Calculated properties

| compound | symmetry | functional | result |
|---|---|---|---|
| Tb2TeSe2 | Immm, no. 71 | r²SCAN+rVV10 shifted to the HSE06 gap | refractive index at long wavelengths 2.63; electronic permittivity 6.91; refractive index at 589 nm 2.96; birefringence at long wavelengths 0.192; birefringence at 589 nm 0.336; onset of direct absorption at 1 per μm 2.50 eV |
| La2IrAuZn4 | Amm2, no. 38 | r²SCAN | electrons per atom (filled shells, La 5d) 2.7; band centre from the Fermi level (filled shells, La 5d) -2.59 eV; electrons per atom (filled shells, La 4f) 0.2; band centre from the Fermi level (filled shells, La 4f) -1.75 eV; electrons per atom (filled shells, Ir 5d) 8.3; band centre from the Fermi level (filled shells, Ir 5d) -2.36 eV |
| C32H37BrO5 | P1, no. 1 | r²SCAN+SOC | r2SCAN gap with the coupling 2.93 eV |
| NbRh4Ga5 | P4/mmm, no. 123 | r²SCAN | states at the Fermi level 0.30 per eV per atom |
| Sr5Au2Ge2 | Cmce | r²SCAN | mean Bader basin volume (Sr) 21.6 Å³; mean Bader basin volume (Au) 45.1 Å³; mean Bader basin volume (Ge) 41.0 Å³ |
| TaFeB | Pmma, no. 51 | r²SCAN | volume 11.0 Å³/atom |
| Ir3Bi2S2 | C2/m | r²SCAN | volume 21.0 Å³/atom |
| TbTmS4 | Cm, no. 8 | r²SCAN | energy of formation -2.00 eV/atom |
| GeO2 | I4/m | r²SCAN | hole mass (in the ab plane) 30 m_e; hole mass (along c) 7.2 m_e |
| Y2MgPt4Al3 | P-4m2, no. 115 | r²SCAN | resistivity times mean free path along worst axis 24.8 ×10⁻¹⁶ Ω m² |
| Hf2Fe2Ir2ZnAl | P-4m2, no. 115 | r²SCAN | states at the Fermi level per eV per atom of its element (Hf 5d) 0.27; states at the Fermi level per eV per atom of its element (Fe 3d) 0.31; states at the Fermi level per eV per atom of its element (Ir 5d) 0.17; states at the Fermi level per eV per atom of its element (Zn 3d) 0.007; states at the Fermi level per eV per atom of its element (Al 3p) 0.14 |
| MnSnO4 | I-4m2, no. 119 | r²SCAN+U | net moment 0.50 μB/atom |
| Y3Al | Immm, no. 71 | r²SCAN | net moment 0.00 μB/atom |
| ScH2Cl | R-3m, no. 166 | r²SCAN+rVV10 | nearest neighbours (Sc–H) 1.98 Å; nearest neighbours (Sc–Cl) 2.60 Å |
| La2Ag4Zn3Ga | P-4m2, no. 115 | r²SCAN | colour CIELAB (L*) 85; colour CIELAB (a*) -3; colour CIELAB (b*) 7; colour CIELAB (C*) 7 |
| Sc4Ag3Al | P4/mmm | r²SCAN | field gradient Vzz (Al) -0.70 ×10²¹ V/m²; field gradient's asymmetry (Al) 0.00; quadrupole coupling size (Al) 2.47 MHz; highest NQR line (Al) 0.742 MHz |